DFT results

RbICl2 [P63/mmc] | PBEsol+D3(BJ) (remark: without LO-TO splitting) | highest zone-center phonon 295 cm⁻¹
K3NaCl4 [Cmmm] | PBEsol | lowest optical phonon at the zone centre (negative if imaginary) 61.41 cm⁻¹ | mean electronic relative permittivity 2.431 | long-wavelength refractive index (mean over directions) 1.559
BaSnF6 (barium hexafluorostannate) [Fm-3m], (001) plane strained biaxially by +1.6%, remaining dimensions unchanged | PET-MAD-S 1.6 (machine-learned potential) | lowest optical phonon at the zone centre (negative if imaginary) 38.24 cm⁻¹
CsPH2 [Imm2] | PBEsol | volume 25.3 Å³ per atom